Simulation summary

C11H20P2O3 in P1, triclinic; rVV10; density: 1.272 g/cm³; mean distance to the nearest neighbour: 1.159 Å; lattice constant a: 5.912 Å; lattice constant b: 7.808 Å; lattice constant c: 7.894 Å
NbCrTi4Si2C8 in Pm, monoclinic; r²SCAN; density: 4.127 g/cm³; mean distance to the nearest neighbour: 1.949 Å; lattice constant a: 5.768 Å; lattice constant b: 3.263 Å; lattice constant c: 10.45 Å; β of the conventional cell: 90.98 °
FeNi3S4 in P-43m, cubic, +3% biaxial strain in the (001) plane; GGA-PBEsol; density: 4.474 g/cm³; mean distance to the nearest neighbour: 2.165 Å; shortest distance from Fe to its first shell of neighbours: 2.148 Å; longest distance from Fe to its first shell of neighbours: 2.148 Å; strain normal to the (001) plane: -1.457 %
AuPd2CuSn2 in P3m1, trigonal; r²SCAN; density: 11.56 g/cm³; mean distance to the nearest neighbour: 2.722 Å; lattice constant a: 4.530 Å; lattice constant c: 5.746 Å; mean distance from the Cu site to its 11 nearest neighbours: 2.900 Å
BiNb2Te3 in P-3m1, trigonal; rev-vdW-DF2; density: 8.560 g/cm³; mean distance to the nearest neighbour: 2.976 Å; lattice constant a: 3.473 Å; lattice constant c: 28.88 Å; mean distance from the Nb site to its first shell of neighbours: 2.785 Å
CoPd in P3m1; GGA-PBEsol; density: 10.82 g/cm³; mean distance to the nearest neighbour: 2.497 Å; lattice constant a: 2.637 Å; lattice constant c: 8.426 Å; mean distance from the Pd site to its 12 nearest neighbours: 2.672 Å
LuZn2Ga in Cmcm, orthorhombic; r²SCAN; density: 8.952 g/cm³; mean distance to the nearest neighbour: 2.640 Å; lattice constant a: 4.273 Å; lattice constant b: 10.02 Å; lattice constant c: 6.510 Å; mean distance from the Lu site to its 17 nearest neighbours: 3.195 Å
Lu6As2Sb3Bi in C2/m, monoclinic; r²SCAN; density: 9.214 g/cm³; mean distance to the nearest neighbour: 2.916 Å; lattice constant a: 18.40 Å; lattice constant b: 4.215 Å; lattice constant c: 8.472 Å; β of the conventional cell: 103.3 °
Mg4RhPdGe2 in P-6m2, hexagonal; r²SCAN; density: 5.366 g/cm³; mean distance to the nearest neighbour: 2.664 Å; lattice constant a: 4.320 Å; lattice constant c: 8.651 Å; mean distance from the Rh site to its 11 nearest neighbours: 2.761 Å
AgNaIn2Te4 in I-42m, tetragonal; r²SCAN; density: 5.032 g/cm³; mean distance to the nearest neighbour: 2.840 Å; lattice constant a: 6.425 Å; lattice constant c: 13.92 Å; mean distance from the Na site to its 4 nearest neighbours: 2.984 Å
MgAg2SiTeSe3 in P1, triclinic; r²SCAN; density: 4.956 g/cm³; mean distance to the nearest neighbour: 2.448 Å
KTlCl2 in R-3m, rhombohedral; HSE06; density: 3.920 g/cm³; mean distance to the nearest neighbour: 3.198 Å; lattice constant a: 4.542 Å; lattice constant c: 22.36 Å; mean distance from the Cl site to its 6 nearest neighbours: 3.218 Å